When ScIr₂Co (C2/m, #12) is calculated with PBEsol+DMFT, the largest long-lived d-shell local moment in the paramagnetic state is 0.745 μB, the largest instantaneous d-shell moment m_inst is 1.624 μB and the quasiparticle mass renormalization is 1.576. We ran PBEsol+DMFT on P_Si (site 2 of 5) in Ti₂Si₅C₇ (R3m, #160) (20% P) and found that its largest long-lived d-shell local moment in the paramagnetic state is 0.210 μB and its largest instantaneous d-shell moment m_inst is 1.449 μB. We ran PBEsol+DMFT on PdSe₂ (Pbca, #61) and found that its largest long-lived d-shell local moment in the paramagnetic state is 0.076 μB and its largest instantaneous d-shell moment m_inst is 0.896 μB. When S_O (site 4 of 8) in TiV₂NbO₈ (Pm, #6) (1 in 16) is calculated with PBEsol+DMFT, the largest long-lived d-shell local moment in the paramagnetic state is 1.512 μB and the largest instantaneous d-shell moment m_inst is 2.009 μB. When Cs_Rb in Rb₂NiBr₅ (I4mm, #107) (1 in 8) is calculated with PBEsol+DMFT, the largest long-lived d-shell local moment in the paramagnetic state is 1.086 μB and the largest instantaneous d-shell moment m_inst is 1.433 μB. We ran PBEsol+DMFT on neutral V_Mg (5-fold site) in Mg₃MnN₃ (Cmcm, #63) (28-atom cell) and found that its largest long-lived d-shell local moment in the paramagnetic state is 2.477 μB and its largest instantaneous d-shell moment m_inst is 2.861 μB. When Zn_Ga in Sc₃RuGa₂Al₃ (P31m, #157) (1 in 6) is calculated with PBEsol+DMFT, the largest long-lived d-shell local moment in the paramagnetic state is 0.066 μB and the largest instantaneous d-shell moment m_inst is 1.421 μB. We ran PBEsol+DMFT on a slab cut parallel to the (110) plane of FeSi₂ (about 8 Å thick, with Cr for the outermost Fe) and found that its largest long-lived d-shell local moment in the paramagnetic state is 2.916 μB and its largest instantaneous d-shell moment m_inst is 3.281 μB. We ran PBEsol+DMFT on ZrTa2MoGe2 (Fmm2) and found that its largest long-lived d-shell local moment in the paramagnetic state is 0.162 μB, its largest instantaneous d-shell moment m_inst is 1.785 μB and its quasiparticle mass renormalization is 1.056. We ran PBEsol+DMFT on AgCu₃Ni₂Sn₂ (R3̄m, #166) and found that its largest long-lived d-shell local moment in the paramagnetic state is 0.039 μB, its largest instantaneous d-shell moment m_inst is 0.914 μB and its quasiparticle mass renormalization is 1.154. When the YRh₄Ge₂(001) surface (P4₂/mnm, #136) (3.8 Å film) is calculated with PBEsol+DMFT, the largest long-lived d-shell local moment in the paramagnetic state is 0.095 μB, the largest instantaneous d-shell moment m_inst is 1.233 μB and the quasiparticle mass renormalization is 1.186. We ran PBEsol+DMFT on Cr₂TaNbC₄ (R3̄m, #166) and found that its largest long-lived d-shell local moment in the paramagnetic state is 1.076 μB and its largest instantaneous d-shell moment m_inst is 2.140 μB. We ran PBEsol+DMFT on WCo₅ (P6̄2m, #189) and found that its largest long-lived d-shell local moment in the paramagnetic state is 0.351 μB and its largest instantaneous d-shell moment m_inst is 1.501 μB. When Au substituting for Co in CsCl-type CoSi (Pm-3m) (12.5% Au) is calculated with PBEsol+DMFT, the largest long-lived d-shell local moment in the paramagnetic state is 0.272 μB and the largest instantaneous d-shell moment m_inst is 1.344 μB. When neutral V_Cl (site 1 of 3) in MoOCl₃ (C2, #5) (30-atom cell) is calculated with PBEsol+DMFT, the largest long-lived d-shell local moment in the paramagnetic state is 1.513 μB and the largest instantaneous d-shell moment m_inst is 2.082 μB. When a neutral Cr vacancy in NaLi2CrO4 (I-42m) (32-atom cell) is calculated with PBEsol+DMFT, the largest long-lived d-shell local moment in the paramagnetic state is 1.587 μB and the largest instantaneous d-shell moment m_inst is 2.131 μB. We ran PBEsol+DMFT on neutral Cuᵢ in SrNi₂TeO₆ (R3, #146) (40-atom cell) and found that its largest long-lived d-shell local moment in the paramagnetic state is 1.883 μB and its largest instantaneous d-shell moment m_inst is 1.920 μB. When C_B in MoAlB₄ (Immm, #71) (1 in 16) is calculated with PBEsol+DMFT, the largest long-lived d-shell local moment in the paramagnetic state is 0.128 μB and the largest instantaneous d-shell moment m_inst is 1.691 μB. When neutral V_O (site 1 of 3) in Ba₃Mn₂CoO₉ (R3m, #160) (30-atom cell) is calculated with PBEsol+DMFT, the largest long-lived d-shell local moment in the paramagnetic state is 2.902 μB and the largest instantaneous d-shell moment m_inst is 3.110 μB. We ran PBEsol+DMFT on HfCoPtIn (R3m, #160) and found that its largest long-lived d-shell local moment in the paramagnetic state is 1.282 μB and its largest instantaneous d-shell moment m_inst is 1.681 μB. When Mo₁₀B₄AsP (I422, #97) is calculated with PBEsol+DMFT, the largest long-lived d-shell local moment in the paramagnetic state is 0.079 μB, the largest instantaneous d-shell moment m_inst is 1.744 μB and the quasiparticle mass renormalization is 1.115. When Ta₄Mo (I4/mmm, #139) is calculated with PBEsol+DMFT, the largest long-lived d-shell local moment in the paramagnetic state is 0.097 μB, the largest instantaneous d-shell moment m_inst is 1.721 μB and the quasiparticle mass renormalization is 1.023. We ran PBEsol+DMFT on the Ir₂Ni(001) surface (Pnma, #62) (3.9 Å film) and found that its largest long-lived d-shell local moment in the paramagnetic state is 0.551 μB, its largest instantaneous d-shell moment m_inst is 1.082 μB and its quasiparticle mass renormalization is 1.989. When Cr₃Fe₃GeAs₂ (P31m, #157) is calculated with PBEsol+DMFT, the largest long-lived d-shell local moment in the paramagnetic state is 2.327 μB and the largest instantaneous d-shell moment m_inst is 2.910 μB. When the (010) surface of Mn2Fe3Al3 (Immm) (3.9 Å film) is calculated with PBEsol+DMFT, the largest long-lived d-shell local moment in the paramagnetic state is 1.865 μB and the largest instantaneous d-shell moment m_inst is 2.320 μB. When the CoCu₃(112̄0) surface (P6̄m2, #187) (5.0 Å film) is calculated with PBEsol+DMFT, the largest long-lived d-shell local moment in the paramagnetic state is 1.542 μB, the largest instantaneous d-shell moment m_inst is 1.823 μB and the quasiparticle mass renormalization is 4.727. We ran PBEsol+DMFT on a freestanding sheet of NiSe (P3̄m1, #164) (2 layers) and found that its largest long-lived d-shell local moment in the paramagnetic state is 0.109 μB, its largest instantaneous d-shell moment m_inst is 1.077 μB and its quasiparticle mass renormalization is 1.341. We ran PBEsol+DMFT on the TiNb₂B₂(101) surface (P4/mbm, #127) (11.5 Å film) and found that its largest long-lived d-shell local moment in the paramagnetic state is 0.240 μB, its largest instantaneous d-shell moment m_inst is 1.767 μB and its quasiparticle mass renormalization is 1.135. When a slab cut parallel to the (001) plane of TiGa₂ (about 12 Å thick, with Al for the outermost Ga) is calculated with PBEsol+DMFT, the largest long-lived d-shell local moment in the paramagnetic state is 0.168 μB, the largest instantaneous d-shell moment m_inst is 1.666 μB and the quasiparticle mass renormalization is 1.171. When BV2 (P-3m1) is calculated with PBEsol+DMFT, the largest long-lived d-shell local moment in the paramagnetic state is 0.141 μB, the largest instantaneous d-shell moment m_inst is 1.775 μB and the quasiparticle mass renormalization is 1.202. We ran PBEsol+DMFT on neutral V_Al (10-fold site) in CaFe₄Al₈ (I4/mmm, #139) (26-atom cell) and found that its largest long-lived d-shell local moment in the paramagnetic state is 1.276 μB and its largest instantaneous d-shell moment m_inst is 2.065 μB. When neutral V_Cl (4-fold site) in Tl₃CoCl₅ (I4/mcm, #140) (36-atom cell) is calculated with PBEsol+DMFT, the largest long-lived d-shell local moment in the paramagnetic state is 2.884 μB and the largest instantaneous d-shell moment m_inst is 2.906 μB.